We ran r2SCAN meta-GGA on the (01-12) surface of Rb2Pb(SeO4)2 [R-3m] (ending in O over Rb) and found that its γ_surf is 0.3 J/m2.
When the (001) surface plane of manganese pyroarsenate [#12] (terminated by half a layer of Mn over 2 O) is calculated with r2SCAN+U, the γ_surf is 0.7 J/m2.
We ran r2SCAN meta-GGA on the (102̄) surface plane of Ca₄GaNbO₈ [#14] (terminated by Ca over O) and found that its γ_surf is 1.1 J/m2.
We ran r2SCAN+rVV10 on the (0001) surface of CaAl2Si2-type BaMg2As2 [P-3m1] (ending in Mg over As) and found that its γ_surf is 0.8 J/m2.
We ran r2SCAN+rVV10 on the (100) surface of C30H28Co2N6O10 [P-1] (ending in H (out of CH2) over HO (out of C2H3O), O, H (out of CoHO), CoO (out of CoHO), CH, H, CHNO, CN, CH, C2H2 (out of C2H3O), C, C, CHNO, CH2, CH (out of CH2) and 2 C) and found that its γ_surf is 0.3 J/m2.
We ran r2SCAN+rVV10 on the (010) surface plane of ZnInF₃ [#63] (terminated by In over 2 F) and found that its γ_surf is 0.2 J/m2.
We ran r2SCAN meta-GGA on the (001) surface plane of lanthanum cobaltite [#62] (terminated by 2 O over O) and found that its γ_surf is 1.6 J/m2.
We ran r2SCAN meta-GGA on the (110) surface plane of ScCo₃C [#221] (terminated by half a layer of Co over ScCoC) and found that its γ_surf is 2.5 J/m2.
When the (114) surface of α-HgI2 [P42/nmc] (ending in half a plane of I over half a plane of Hg, half a plane of I and I) is calculated with r2SCAN+rVV10, the γ_surf is 0.2 J/m2.
When the (100) surface plane of Bi₂CuSnS₅ [#36] (terminated by Bi₂CuSnS₅ over Bi₂CuSnS₅) is calculated with r2SCAN meta-GGA, the γ_surf is 0.3 J/m2.
When the (001) surface of AgCu2AsS4 [I-42m] (ending in half a plane of Cu over 2 S) is calculated with r2SCAN meta-GGA, the γ_surf is 0.4 J/m2.
We ran r2SCAN+rVV10 on the (100) surface of BaIn2P2 [P21/m] (ending in In over P) and found that its γ_surf is 0.9 J/m2.
When the (100) surface of HoPtAl [Pnma] (ending in Ho over Al) is calculated with r2SCAN meta-GGA, the γ_surf is 1.5 J/m2.
We ran r2SCAN meta-GGA on the (100) surface plane of Ca₂SiB₂O₇ [#113] (terminated by O over Ca) and found that its γ_surf is 1.0 J/m2.
We ran r2SCAN meta-GGA on the (100) surface plane of L10 FeNi (terminated by half a layer of Ni over Fe) and found that its γ_surf is 2.7 J/m2.
We ran r2SCAN meta-GGA on the (100) surface of MgZn3Se4 [P-43m] (ending in half a plane of Zn over 2 Se) and found that its γ_surf is 0.6 J/m2.
When the (010) surface plane of rubidium trisulfide [#36] (terminated by S over 2 S) is calculated with r2SCAN+rVV10, the γ_surf is 0.4 J/m2.
We ran r2SCAN meta-GGA on the (100) surface of V2Se [C2/m] (ending in Se over V) and found that its γ_surf is 0.9 J/m2.
We ran r2SCAN meta-GGA on the (111) surface plane of La₂Cu₂O₅ [#55] (terminated by O (out of LaCuO) over La, Cu, O, O, LaCu (out of LaCuO) and O) and found that its γ_surf is 1.1 J/m2.
We ran r2SCAN meta-GGA on the (100) surface of Er2Cu2O5 [Pna21] (ending in half a plane of O over Cu, Er, half a plane of O, O, 2 O, Er, Cu, Cu, Er, 2 O, O, 2 O, Er, Cu, Cu, Er, 2 O, O, 2 O, Er, Cu, Cu, Er, 2 O and O) and found that its γ_surf is 1.3 J/m2.
When the (40-3) surface of Ba8SrMg2 [C2/m] (ending in Ba2Mg over 2 Ba) is calculated with r2SCAN meta-GGA, the γ_surf is 0.3 J/m2.
We ran r2SCAN meta-GGA on the (102) surface of YCuOTe [P4/nmm] (ending in CuO over Te) and found that its γ_surf is 0.5 J/m2.
When the (101̄) surface plane of AgCrF₄ [#14] (terminated by F over F and AgCr) is calculated with r2SCAN+U, the γ_surf is 0.7 J/m2.
We ran r2SCAN meta-GGA on the (110) surface plane of Sc₄SeS₃ [#65] (terminated by half a layer of SeS over 2 Sc) and found that its γ_surf is 1.2 J/m2.